{"compound": "CdBeSe2", "space_group": "Pna2_1", "system": "temp. 300 K", "method": "r²SCAN", "ω at 50% κph accumulation (100 nm grains) [cm^-1]": 44, "ω at 90% κph accumulation (100 nm grains) [cm^-1]": 152}
{"compound": "Sr2Ag2SbP", "space_group": "P-6m2", "system": "temp. 300 K", "method": "r2SCAN+rVV10", "ω at 50% κph accumulation (100 nm grains) [cm^-1]": 53, "ω at 90% κph accumulation (100 nm grains) [cm^-1]": 145}
{"compound": "PtIn6Ga2O8", "space_group": "Fm-3m", "system": "temp. 600 K", "method": "r²SCAN", "ω at 50% κph accumulation (100 nm grains) [cm^-1]": 60, "ω at 90% κph accumulation (100 nm grains) [cm^-1]": 138}
{"compound": "KGe3As3", "space_group": "Pnma", "system": "temp. 600 K", "method": "r2SCAN+rVV10", "ω at 50% κph accumulation (100 nm grains) [cm^-1]": 52, "ω at 90% κph accumulation (100 nm grains) [cm^-1]": 119}
{"compound": "Ba3MnTa2O9", "space_group": "P-3m1", "system": "temp. 600 K", "method": "r2SCAN+U", "ω at 50% κph accumulation (100 nm grains) [cm^-1]": 79, "ω at 90% κph accumulation (100 nm grains) [cm^-1]": 335}
{"compound": "CuMgCoO4", "space_group": "Imma", "system": "temp. 600 K", "method": "r2SCAN+U", "ω at 50% κph accumulation (100 nm grains) [cm^-1]": 116, "ω at 90% κph accumulation (100 nm grains) [cm^-1]": 303}
{"compound": "ZrTeSeS", "space_group": "P21/m", "system": "at 600 K", "method": "r2SCAN+rVV10", "ω at 50% κph accumulation (100 nm grains) [cm^-1]": 50, "ω at 90% κph accumulation (100 nm grains) [cm^-1]": 114}
{"compound": "BiCo2BP2O10", "space_group": "P2_1/m", "system": "temp. 300 K", "method": "r2SCAN+U", "ω at 50% κph accumulation (100 nm grains) [cm^-1]": 64, "ω at 90% κph accumulation (100 nm grains) [cm^-1]": 246}